{"formula": "YNbSe4", "sg": "P2/m, #10", "xc": "LDA", "near-Fermi-level density of states (DOS, window half-width ≈ 0.2 eV) [states/eV per atom]": 0.192}
{"formula": "CsPbBr2Cl", "sg": "P4/mmm, #123", "xc": "r2SCAN+D3(BJ)", "heat of formation [eV per atom]": -1.7}